Simulation summary

RPBE ΔSCF on r²SCAN+rVV10 geometries predicts that a surface Ru atom (bonded to H, 6 Al and 4 Ru; level with the adsorbate-free surface's top heavy atom; one of 3 alike) beside reacted SiH3(NEt2) (split into C4H11NSi (on Al and Ru) and 2 × H (on Ru)) on clean RuAl(110) slab (coverage 1.00 per nm²) (remark: its lab check passed, but had no case like this; other products may be lower) has a Ru 3d5/2 core-level shift with respect to the substrate line of -0.03 eV.